Calculated properties

At the SevenNet-l3i5 (machine-learned potential) level, PtNiO₃(112̄0) surface (space group R3̄) (film thickness 5.1 Å) (remark: not the ground state) shows a surface energy γ of 1.30 J/m². According to r²SCAN+D3(BJ)+SOC, ordered Sn₀.₅Ge₁.₅C(112̄0) surface (space group P3m1) (film thickness 5.4 Å) has a density of electronic states g(E) within roughly 0.2 eV on either side of the Fermi level of 0.270 states/eV per atom.